First-principles data

* HfSiC2 in P1, no. 1, B substitutional on C (site 6 of 8), site fraction 1/16: DFT (PBEsol) (remark: doubtful: the moment doesn't fit the electron count, so bands are partly filled on this k-mesh) net spin magnetisation per cell 0.874 μB, maximum local spin moment 0.162 μB
* α-LiAlO2 in R-3m, no. 166, neutral F in an interstitial position, biaxial ε∥ = -0.75% in (0001) ({111} in cubic indices), 28 atoms/cell: DFT (PBEsol) net spin magnetisation per cell 1 μB, maximum local spin moment 0.421 μB
* Cu2O in Pn-3m, no. 224, Hg substitutional on Cu, site fraction 1/16: DFT (PBEsol) (remark: doubtful) net spin magnetisation per cell 0.160 μB, maximum local spin moment 0.024 μB
* Mg2CdZnS4 in I-42m, Sb substituting for Zn, under +1.2% of biaxial strain in the (001) plane, 1 in 4: DFT-LDA (remark: doubtful: the moment doesn't fit the electron count, so bands are partly filled on this k-mesh) net spin magnetisation per cell 0.773 μB, maximum local spin moment 0.358 μB
* A-type Y2O3, N substitutional on O (6-fold site), 16.7% N-doped: DFT (PBE) net spin magnetisation per cell 1 μB, maximum local spin moment 0.516 μB
* Co4Pd3 in C2/m, Cu substituting for Pd (site 2 of 2), 16.7% Cu: rVV10 net spin magnetisation per cell 15.12 μB, maximum local spin moment 1.763 μB
* Al2O3 in R-3, no. 148, Ge substitutional on Al (site 1 of 3), 25% Ge-doped: DFT (PBE) (remark: doubtful: the moment doesn't fit the electron count, so bands are partly filled on this k-mesh) net spin magnetisation per cell 0.861 μB, maximum local spin moment 0.287 μB
* CrFeO3 in R-3, no. 148, Co substitutional on Fe, site fraction 1/8: r2SCAN+rVV10 net spin magnetisation per cell 15 μB, maximum local spin moment 3.766 μB
* Zn6S5Se in P3m1, no. 156, P substitutional on S (site 5 of 5), site fraction 1/20: DFT (PBEsol) (remark: doubtful: the moment doesn't fit the electron count, so bands are partly filled on this k-mesh) net spin magnetisation per cell 0.524 μB, maximum local spin moment 0.080 μB
* ZrSnS4 in P-3m1, no. 164, As substitutional on S (site 2 of 4), site fraction 1/24: optB88-vdW (remark: doubtful: the moment doesn't fit the electron count, so bands are partly filled on this k-mesh) net spin magnetisation per cell 0.782 μB, maximum local spin moment 0.289 μB
* orthorhombic Sb2Se3, Si substitutional on Sb (5-fold site), 6.25% Si-doped: rev-vdW-DF2 net spin magnetisation per cell 1 μB, maximum local spin moment 0.178 μB
* Li6SbBi in R-3m, neutral Li vacancy (next to 1 Bi, 10 Li and 3 Sb), under -0.5% of biaxial strain in the (0001) plane ({111} on the underlying cubic axes), 32-atom cell: PBE+D3 (remark: doubtful) net spin magnetisation per cell 0.000 μB, maximum local spin moment 0.000 μB
* Cd2SSe in P3m1, no. 156, P substitutional on Se, site fraction 1/9: HSE06 hybrid DFT (remark: doubtful) net spin magnetisation per cell 1 μB
* LaYAl2O6 in R32, no. 155, Pb substitutional on Al, site fraction 1/8: DFT (PBE) net spin magnetisation per cell 1 μB, maximum local spin moment 0.272 μB
* WMoS4, V substituting for Mo in a sheet, under +2% of biaxial strain in its plane, 16.7% V: vdW-DF2 (remark: doubtful: the k-mesh, or the interpolation on it, may be too coarse) net spin magnetisation per cell 0.938 μB, maximum local spin moment 0.412 μB
* CsAlMo2O8 in P-3m1, no. 164, neutral Mo vacancy, periodic cell with 36 atoms: r2SCAN meta-GGA net spin magnetisation per cell 6 μB, maximum local spin moment 1.538 μB
* BaWO4 in C2/c, no. 15, Cl substitutional on O, site fraction 1/16: rSCAN net spin magnetisation per cell 1 μB, maximum local spin moment 0.767 μB
* moganite (SiO2), N substitutional on O (site 2 of 3), 8.33% N-doped: DFT (PBEsol) net spin magnetisation per cell 1 μB, maximum local spin moment 0.539 μB
* InGaSe2 in P3m1, no. 156, Zn substitutional on Ga (site 1 of 2), site fraction 1/8: optB88-vdW (remark: doubtful) net spin magnetisation per cell 0.000 μB, maximum local spin moment 0.000 μB
* zincblende MgSe in F-43m, no. 216, In substitutional on Mg, site fraction 1/27: r2SCAN meta-GGA (remark: doubtful: the moment doesn't fit the electron count, so bands are partly filled on this k-mesh) net spin magnetisation per cell 0.748 μB, maximum local spin moment 0.201 μB
* InAl4P3As2 in R3m, no. 160, neutral Al vacancy (site 1 of 4), periodic cell with 40 atoms: AM05 (remark: doubtful: the moment doesn't fit the electron count, so bands are partly filled on this k-mesh) net spin magnetisation per cell 1.221 μB, maximum local spin moment 0.243 μB
* half-Heusler TiPtGe in F-43m, no. 216, Bi substitutional on Ge, site fraction 1/8: r2SCAN meta-GGA (remark: doubtful) net spin magnetisation per cell 0.478 μB, maximum local spin moment 0.068 μB
* AlTaO4 in C2/m, no. 12, N substitutional on O (site 1 of 4), site fraction 1/24: DFT-LDA net spin magnetisation per cell 1 μB, maximum local spin moment 0.675 μB
* Y2TaNbO8 in C2, no. 5, Ca substitutional on Y (site 1 of 2), site fraction 1/4: AM05 (remark: doubtful) net spin magnetisation per cell 0.399 μB, maximum local spin moment 0.041 μB
* ZnCd2Se2Te in P3m1, Bi substituting for Se (next to 4 Cd), 12.5% Bi: DFT (PBEsol) (remark: doubtful: the moment doesn't fit the electron count, so bands are partly filled on this k-mesh) net spin magnetisation per cell 0.556 μB, maximum local spin moment 0.111 μB
* Ge3Si3N8 in R3, no. 146, C substitutional on N (next to 3 Ge), site fraction 1/16: DFT (PBE) net spin magnetisation per cell 1 μB, maximum local spin moment 0.802 μB
* NaInSe2 in R-3m, no. 166, Ti substitutional on In, 25% Ti-doped: WC (remark: doubtful: the moment doesn't fit the electron count, so bands are partly filled on this k-mesh) net spin magnetisation per cell 0.719 μB, maximum local spin moment 0.486 μB
* CdSnF6 in R-3, no. 148, Sb substitutional on Sn, (0001)-oriented, in-plane biaxial strain of +3%, 1 of 4 sites doped: PBE+D3(BJ) net spin magnetisation per cell 1 μB, maximum local spin moment 0.610 μB
* LuSc2N3 in C2/m, no. 12, Ba substitutional on Lu, site fraction 1/5: SCAN (remark: doubtful: the moment doesn't fit the electron count, so bands are partly filled on this k-mesh) net spin magnetisation per cell 0.778 μB, maximum local spin moment 0.215 μB
* ScAl2N3 in P-3m1, no. 164, S substitutional on N (next to 1 Al and 4 Sc), site fraction 1/18: SCAN (remark: doubtful: the moment doesn't fit the electron count, so bands are partly filled on this k-mesh) net spin magnetisation per cell 0.750 μB, maximum local spin moment 0.100 μB
* SnSiGe2 in P3m1, no. 156, neutral Sn vacancy (site 3 of 3), periodic cell with 36 atoms: DFT (PBEsol) (remark: doubtful) net spin magnetisation per cell 0.377 μB, maximum local spin moment 0.021 μB
* wurtzite ZnS in P63mc, neutral H interstitial, under -0.5% of biaxial strain in the (0001) plane, 36-atom cell: DFT (PBE) (remark: doubtful: the moment doesn't fit the electron count, so bands are partly filled on this k-mesh) net spin magnetisation per cell 0.750 μB, maximum local spin moment 0.154 μB